Calculated properties

crystal & system & method & remark & result \\
\hline
H interstitial near the Si(001) interface with Si3N4 & d = 0.2 Å into Si from interface 2, N-bonded (1) for q = +1, Si-bonded (1) for q = -1 & HISS & one site in one model; one charge is only metastable; includes a wider rearrangement of the stack; its depth differs with its charge; the same calculation in HSE06 missed its lab check & +1/0 CTL with respect to the VBM of Si 3.68 eV; +1/-1 CTL with respect to the VBM of Si 1.93 eV \\
missing Si atom close to the Si4O5N2/Si(001) heterointerface & 8.9 Å deep on the Si side of interface 2, 4 Si bonds at the site & HISS & one site in one model; a nearby site is lower; a lower state of another sort isn't counted; the defect moves or rebonds away from this site; the same calculation in HSE06 missed its lab check & -1/-2 CTL with respect to the VBM of Si 1.36 eV \\
interfacial Si vacancy (V_Si) at SiO2/Si(001), model 3 & 8.8 Å deep on the Si side of interface 2, 4 Si bonds at the site & r2SCAN meta-GGA & one site in one model; the defect moves or rebonds away from this site; the same calculation in HSE06 missed its lab check & 0/-1 CTL with respect to the VBM of Si 0.46 eV \\
H interstitial near the Si(001) interface with HfO2 & 6.9 Å into the amorphous HfO2 from interface 2, the lower (001) face of Si against HfO2, bonded to 1 O at charge +1, bonded to 2 Hf at charge -1 & HISS & one site in one model; one charge is only metastable; the same calculation in HSE06 missed its lab check & +1/-1 CTL with respect to the VBM of Si 1.44 eV \\
Si dangling bond (two Si and one O back bonds) near the interface of La-doped HfO2/SiO2/Si(001) & depth 0.4 Å in the Si, lower (001) face against SiO2, interface 4 & TASK & one site in one model; the same calculation in HSE06 failed its lab check & 0/-1 CTL with respect to the VBM of Si 0.81 eV \\